Simulation summary

Task: estimate the PBE+D3 result for the (001) surface of KF [Fm-3m] (10.6 Å film) (remark: doubtful: it includes the strain energy of another functional's geometry).
Answer: γ_surf 0.32 J/m2

Q: What does PBEsol give for a FeNiB2(010) slab [Pmc21] (3.9 Å film) (remark: doubtful)?
A: The γ_surf is 3.08 J/m2.